Simulation summary

an O vacancy with added Cl near the interface of orthorhombic HfO2(100) on amorphous SiO2, 0.7 Å into the orthorhombic HfO2 from interface 1 / HSE06 (remark: one site in one model; this method missed its lab check) / CTL (+1/-1) relative to the o-HfO2 VBM: 5.51 eV
missing oxygen atom near the interface of o-HfO2(100) on a-Al2O3, 2.1 Å into the orthorhombic HfO2 from interface 2, at a site bonded to 3 Hf / HSE06 (remark: one site in one model; a metastable level; this method missed its lab check) / CTL (0/-1) relative to the o-HfO2 VBM: 5.38 eV / (0/-1) thermodynamic charge transition level referenced to the conduction-band minimum of orthorhombic HfO2, positive downward: 0.65 eV / 0/-1 trap level above the valence band edge of amorphous Al2O3: 4.86 eV / CTL (0/-1) depth below the a-Al2O3 CBM: 0.57 eV / CTL (-1/-2) relative to the o-HfO2 VBM: 5.13 eV / (-1/-2) thermodynamic charge transition level referenced to the conduction-band minimum of orthorhombic HfO2, positive downward: 0.90 eV